Computed values

Q: What does r2SCAN meta-GGA give for PdY$_{4}$ [I$\bar{4}$2d]?
A: The intraband plasma frequency is 1.49 eV, the Fermi velocity v$_{F}$ (rms) is 1.76 ×10⁵ m/s, the λ × ρ$_{0}$ is 41.9 ×10⁻¹⁶ Ω m², the minimum plasma energy ħω_p is 1.12 eV, the Drude plasma energy (maximum over directions) is 1.65 eV and the figure of merit ρλ along the optimal transport axis is 34.8 ×10⁻¹⁶ Ω m².

Task: estimate the r2SCAN meta-GGA result for ordered Sr$_{0.5}$Ca$_{0.5}$ZnIn [P$\bar{3}$m1].
Answer: first-neighbor distance r(Zn–In) 2.75 Å, first-neighbor distance r(Ca–Zn) 3.18 Å and first-neighbor distance r(Sr–In) 3.54 Å

Task: estimate the r2SCAN+rVV10 result for Tc$_{2}$LiBr$_{8}$ [P1].
Answer: largest sphere-integrated spin magnetic moment 1.82 μ_B

Q: What does r2SCAN+U give for VGa$_{4}$LiO$_{8}$ [C2/m]?
A: The first-neighbor distance r(Ga–O) is 1.86 Å, the first-neighbor distance r(V–O) is 1.98 Å and the first-neighbor distance r(Li–O) is 2.05 Å.

Q: What does r2SCAN meta-GGA give for Ga$_{2}$Pd$_{3}$ [I4/mmm]?
A: The Pd 4d projected DOS at the Fermi level (states/eV per Pd atom) is 0.23, the Ga 4s projected DOS at the Fermi level (states/eV per Ga atom) is 0.069 and the Ga 4p projected DOS at the Fermi level (states/eV per Ga atom) is 0.28.

Task: estimate the r2SCAN+rVV10 result for SrCa2I6 [C2/m].
Answer: calculated smallest direct gap 4.05 eV and calculated band gap in the presence of spin-orbit coupling 3.62 eV

Q: What does r2SCAN meta-GGA give for Sc2Pd5Ag [Pbam]?
A: The ratio of absorption cross-section to particle volume for a small sphere suspended in water at wavelengths of 400 to 700 nm is 8.7 μm²/μm³ and the ratio of absorption cross-section to particle volume for a small sphere suspended in water at wavelengths of 700 to 1350 nm is 2.0 μm²/μm³.

Q: What does r2SCAN meta-GGA give for SnHgLi$_{6}$ [R$\bar{3}$m]?
A: The reflectance at 450 nm is 22 %, the reflectance at 550 nm is 64 %, the reflectance at 633 nm is 70 % and the reflectance at 650 nm is 71 %.

Task: estimate the HSE06 hybrid DFT result for the rubidium tantalum sulfide RbTaS3 [P2_1/m].
Answer: calculated band gap 1.51 eV

Task: estimate the r2SCAN meta-GGA result for TaNi2B2 [Cmc21].
Answer: mean Bader charge on tantalum atoms 1.69 e, mean Bader charge on nickel atoms -0.21 e and mean Bader charge on boron atoms -0.63 e

Q: What does HSE06 hybrid DFT give for V$_{4}$CaO$_{10}$ [Pmm2]?
A: The magnitude of the largest V magnetic moment within atomic spheres is 0.70 μ_B.

Q: What does r2SCAN meta-GGA give for Ru$_{6}$WSc$_{5}$ [Cmmm]?
A: The main component V$_{zz}$ of the EFG tensor at W is -2.75 ×10²¹ V/m² and the asymmetry parameter of the electric field gradient at W is 0.97.

Task: estimate the r2SCAN meta-GGA result for NpErSr$_{2}$N$_{4}$ [P2/m].
Answer: first-neighbor distance r(Np–N) 2.17 Å, first-neighbor distance r(Er–N) 2.36 Å and first-neighbor distance r(Sr–N) 2.61 Å

Task: estimate the r2SCAN+rVV10 result for NaCuNpTe3 [Cmcm].
Answer: electron effective mass along [100] 2.1 m_e, electron effective mass along b 5.6 m_e and conduction-band effective mass along c 5.7 m_e

Task: estimate the r2SCAN+rVV10 result for FeC6O2N6H8 [C2/m].
Answer: calculated band gap 1.12 eV

Task: estimate the r2SCAN+rVV10 result for α-MoO3 [Pnma].
Answer: elastic stiffness constant C$_{44}$ 70.4 GPa, elastic stiffness constant C$_{55}$ 42.1 GPa and elastic stiffness constant C$_{66}$ 46.2 GPa